We ran r2SCAN meta-GGA on Mn3Ni2Cu (space group P-3m1) and found that its energy advantage of parallel spin alignment over the best alternative arrangement is 17 meV per magnetic atom.

We ran r2SCAN meta-GGA on SnSb4As3 (space group P-3m1) and found that its bulk modulus B is 30 GPa.

We ran r2SCAN+D4 on NbGeSiP4 (space group R3m) (remark: the magnetic order is undecided) and found that its max. atomic moment is 0.32 Bohr magnetons, its saturation magnetization is 0.05 T, its absolute value of the spin polarization at EF is 41 % and its energy advantage of parallel spin alignment over the best alternative arrangement is 2.3 meV per magnetic atom.

We ran r2SCAN+U on La12Cu6O25 (space group C2) and found that its thermal-conductivity-weighted median phonon mean free path Λ50 at 300 K (Boltzmann transport, r2SCAN with Hubbard U) is 14.3 nm and its Γ_4ph/Γ_total of heat-carrying phonons at 300 K (r2SCAN+U, BTE) is 12.9 %.

We ran r2SCAN meta-GGA on Fe2Pd3 (space group Cmcm) and found that its bulk modulus B is 172 GPa.

We ran r2SCAN+rVV10 on GeSe2 (space group I41/a) and found that its density is 4.44 g/cm^3, its energy relative to competing phases is 34 meV per atom and its cohesive energy of the solid is 3.42 eV atom⁻¹. In the lab, GeSe2 (amorphous) shows a density of 4.16 g/cm³ (293 K). In the lab, GeSe2 (phase not stated) shows a cohesive energy of 3.14 eV per atom (heats of formation).

When ScW2N4 (space group Pmma) (no spin) is calculated with r2SCAN meta-GGA, the E_f is -1.03 eV atom⁻¹.

When MgHg3S4 (space group I-42m) is calculated with r2SCAN+rVV10, the bulk modulus B is 61 GPa.

When Ta3MnFe8Al4 (space group Pm-3m) is calculated with r2SCAN meta-GGA, the bulk modulus B is 228 GPa.

We ran HSE06 hybrid DFT on BaGe2PN5 (space group Pna21) and found that its calculated E_gap is 3.23 eV.

When AuScO2 (space group R-3m) is calculated with HSE06 hybrid DFT, the magnetization M is 0.00 μB per atom.

When LaCu2O4 (space group C2/m) is calculated with r2SCAN meta-GGA, the calculated E_gap is 0.35 eV.

We ran r2SCAN with independent particles and HSE06's gap on fergusonite LaNbO4 (space group C2/c) and found that its Abbe number (νd) is 35.5, its spread in the absorption edge across light polarizations is 0.29 eV, its electronic contribution to the relative permittivity at the independent-particle level is 4.32, its maximum theoretical power conversion efficiency (PCE) of a solar absorber layer 500 nm thick is 0.0 % and its α(589 nm) is 0.00 per μm.

When HfTiO4 (space group P-1) is calculated with HSE06 hybrid DFT, the calculated E_gap is 4.92 eV. In experiments on HfTiO4 (orthorhombic, Pbcn), the optical gap is 3.42 eV (film, annealed, indirect allowed transition, XPS Hf:Ti 0.38:0.62, optical absorption).

We ran r2SCAN meta-GGA on Ca3InN (space group Pm-3m) and found that its rigidity modulus is 38 GPa and its elastic modulus (E) is 91 GPa.

When Li6TaTe4I3 (space group R3) is calculated with r2SCAN meta-GGA, the bulk modulus B is 18 GPa.

When InGaSeS (space group P63mc) is calculated with HSE06+D3, the mean atomic volume is 24.5 A^3/atom.

When Bi2Nb3Te5 (space group R3m) is calculated with r2SCAN+rVV10, the rigidity modulus is 66 GPa and the elastic modulus (E) is 161 GPa.

We ran r2SCAN+rVV10 on Pd4Cu2AgH3 (space group I4mm) and found that its rigidity modulus is 47 GPa and its elastic modulus (E) is 129 GPa.

When ZnMnIn4O8 (space group F-43m) (temperature: 300, grain: 50) is calculated with r2SCAN+U, the Γ_4ph/Γ_total of heat-carrying phonons at 300 K (r2SCAN+U, BTE) is 4.7 %, the thermal-conductivity-weighted median phonon mean free path Λ50 at 300 K (Boltzmann transport, r2SCAN with Hubbard U) is 118.4 nm and the fraction of bulk lattice thermal conductivity retained at a grain size of 50 nm (300 K, r2SCAN+U) is 35 %.

When pretulite (ScPO4) (temperature: 300) is calculated with r2SCAN+rVV10, the largest principal value of the r2SCAN BTE lattice thermal conductivity tensor at 300 K is 23.95 W/(m K), the κL (avg., isotopically pure, 300 K, r2SCAN-BTE) is 18.42 W/(m K), the four-phonon scattering rate of heat-carrying phonons normalized to their total rate at 300 K (Boltzmann equation, r2SCAN functional) is 6.2 %, the r2SCAN BTE mean free path Λ50 at 50% thermal conductivity accumulation at 300 K is 31.8 nm, the lattice thermal conductivity along the a axis at 300 K from the Boltzmann transport equation with r2SCAN is 15.61 W/(m K) and the r2SCAN lattice thermal conductivity κL in the b direction at 300 K from the phonon Boltzmann equation is 15.61 W/(m K).

When the (013) surface plane of Cs2Au3 (space group Immm) is calculated with r2SCAN+rVV10, the E_vac − EF is 2.08 eV.

We ran r2SCAN+rVV10 on ZnBe3Se4 (space group Pmn21) (temperature: 300) and found that its c-axis lattice thermal conductivity at 300 K from the Boltzmann transport equation with r2SCAN is 25.85 W/(m K).

We ran r2SCAN meta-GGA on TiWN2 (space group P-6m2) and found that its rigidity modulus is 241 GPa and its elastic modulus (E) is 584 GPa.

We ran HSE06 hybrid DFT on MgZn4InGaO8 (space group R3m) and found that its calculated smallest direct gap is 2.64 eV.

We ran anisotropic Eliashberg theory in r2SCAN on LiB2C2 (space group P-3m1) and found that its anisotropic Eliashberg Tc (r2SCAN) is 81.5 K.

We ran r2SCAN+rVV10 on the (01-18) surface plane of NaLa2BiSeS (space group R3m) and found that its surface energy per unit area is 0.51 J/m^2.

When chalcopyrite CuGaTe2 (space group I-42d) is calculated with AMSET without the carriers' screening of phonons (r2SCAN's bands fitted to HSE06's, with spin-orbit coupling), the relative contribution of polar optical phonons to hole scattering in the pure crystal at 600 K is 88 %, the best-to-worst-axis S²σ ratio at 600 K from AMSET, at the hole concentration that maximises the best-axis S²σ is 1.1, the (S²σ)_max for hole doping along the highest-PF axis (AMSET, T = 600 K) is 30.6 μW/(cm K²), the AMSET-predicted p-type electrical conductivity at a carrier density of 10¹⁹ cm⁻³ and T = 600 K is 132 S/cm and the AMSET carrier mobility at a p-type doping level of 10¹⁹ cm⁻³ and T = 600 K is 83 cm²/Vs.

We ran r2SCAN+rVV10 on the (01-18) surface plane of Bi2TeS2 (space group R3m) and found that its surface energy per unit area is 0.41 J/m^2.

We ran r2SCAN meta-GGA on Zn2Ge2Sb3As (space group C2) and found that its magnetization M is 0.00 μB per atom.

When ZnZrN2 (space group Pna21) is calculated with r2SCAN meta-GGA, the mean atomic volume is 13.6 A^3/atom.

When the (10-10) surface plane of Be5O2N2 (space group P63/mmc) is calculated with r2SCAN meta-GGA, the VBM depth below vacuum is 4.82 eV.